Computed values

SrCu2GeSb2 in P-3m1, on the lattice of SrCu2SnSb2
functional: r²SCAN
bulk modulus: 44 GPa

Ba2LuGaAu2Te6 in C2/m
functional: r²SCAN
remark: doubtful: it includes the strain energy of another functional's geometry
energy of formation: -1.04 eV per atom

Cs2InBiI6 in R-3
functional: MACE-MPA-0 (machine-learned potential)
remark: without LO-TO splitting
top optical phonon: 107 cm⁻¹

Cu2ZnO4 in I41/a, -1.2% biaxial strain in the (001) plane
functional: DFT-LDA
theoretical smallest direct gap: 0.606 eV

RuAu7 in I4/mmm
functional: SevenNet-0 (machine-learned potential)
remark: doubtful
volume: 17.8 Å³ per atom

Ba3MnBi2O9 in P-3m1
functional: GGA-PBEsol
elastic constant C13: 89.66 GPa
elastic constant C33: 219.2 GPa
elastic constant C44: 82.17 GPa
largest spin moment on one atom: 2.662 μB
Poisson's ratio (Hill average): 0.269
longitudinal speed of sound in a polycrystal: 5.450 km/s

K4NiPtSe4 in Cm
functional: evGW0@PBEsol
theoretical band gap: 1.70 eV

EuPt in P63/mmc
functional: PET-OMat-S (machine-learned potential)
bulk modulus: 68 GPa

PdPt5 in C2/m
functional: GGA-PBEsol
density of states within about 0.2 eV of the Fermi level: 1.788 states/eV per atom

Na2TaBiS6 in R-3
functional: DFT-LDA
density of states within about 0.2 eV of the Fermi level: 0.642 states/eV per atom

InGaPAs in Cm, +2% uniaxial strain along [001]
functional: r²SCAN
theoretical band gap: 0.42 eV

FeNb2S6 in Cm, +1.6% uniaxial strain along [010]
functional: HSE06+D3
remark: doubtful
hole mass (harmonic mean over directions): 2.056 m_e

Ga5P2AsSb2 in I-4m2
functional: GGA-PBEsol
volume: 23.8 Å³ per atom

Be2HgZn2Se5 in R3m, -0.75% uniaxial strain along [11-20]
functional: r²SCAN
mean electron mass: 0.16 electron masses

GeSn4S7Se3 in P3m1
functional: r2SCAN+rVV10
lattice constant a: 3.666 Å
lattice constant c: 30.09 Å
density: 4.783 g/cm³
mean distance to the nearest neighbour: 2.577 Å

C6H11AuCl2S3 in P212121, -1% uniaxial strain along [001]
functional: r2SCAN+D3(BJ)-ATM
theoretical band gap: 3.55 eV